Calculated properties

PET-OMat-S (machine-learned potential) run on GaIn₅N₄As₂ (P1) finished: average volume per atom = 18.8 Å³/atom
OFR2 run on AlSc₄N₅ (Immm) finished: average volume per atom = 10.8 Å³/atom